Formula & Symmetry & Functional & Result \\
\hline
vanadium oxyhydroxide & P2$_1$3 & r2SCAN+rVV10 & formation energy -2.02 eV/atom \\
LiAg3SeS & P-6m2 & r2SCAN meta-GGA & volume 20.8 Å³/atom \\
Ni4Al3 & R-3 & r2SCAN meta-GGA & volume 11.5 Å³/atom \\
KCrSe & P4/nmm & r2SCAN meta-GGA & net magnetic moment 0.00 μB/atom \\